First-principles data

[r²SCAN+D3(BJ)] P₄Se₂S₃ in C2/c: mean distance from the P site to its 3 nearest neighbours = 2.223 Å
[HSE06+D3] PS2 in C2: mean distance from the P site to its 3 nearest neighbours = 2.123 Å